First-principles data

formula; case; method; remark; result
PtSSe (Se-Pt-S from the bottom) on PtS₂ bilayer sliding from AbC AbC to AbC BcA stacking; registry given bottom first, anions in caps, strained to a shared lattice constant a; DFT-LDA; not checked against measurements; peak interlayer shear stress (out of AbC AbC stacking) 1729 MPa
bilayer of GaSe-type Ga2SSe (S-Ga-Ga-Se from the bottom) on PtSe2 sliding from AbC AccA to AbC BaaB stacking; registry given bottom first, anions in caps, strained to a shared lattice constant a; r²SCAN+rVV10; "not checked against measurements; the shear stress is rough"; peak interlayer shear stress (out of AbC BaaB stacking) 374 MPa